According to DFT-PBEsol, a lead hexafluorozirconate(110) slab (#67) (9.3 Å thin film) has an EA of 3.22 eV.
At the HSEsol level, the (001) surface of Sr2SnS3 (C2/c) (15.9 Å film) shows an EA of 1.44 eV.
At the AM05 level, the (101) surface of LaZnPO (P4/nmm) (3.6 Å film) shows an EA of 2.03 eV.
At the SCAN level, a neutral O vacancy defect (VO) (2-fold site) in a sheet of hafnium molybdate (periodic cell with 33 atoms) shows an EA of 5.36 eV.
According to hybrid DFT (HSE06), a neutral N antisite on the C site (NC) (next to 1 H) in a sheet of CuC₃NH₄I (periodic cell with 40 atoms) (remark: doubtful) has an EA of 3.06 eV.
According to DFT-PBEsol, the (100) surface of Sn4GeTe5 (I4) (14.7 Å film) has an EA of 3.89 eV.
According to rSCAN, the (110) surface of SiN2 (Pa-3) (9.4 Å film) has an EA of 4.82 eV.
At the hybrid DFT (HSE06) level, the (11-20) surface of Rb2LiRhBr6 (P-3m1) (14.5 Å film) shows an EA of 3.96 eV.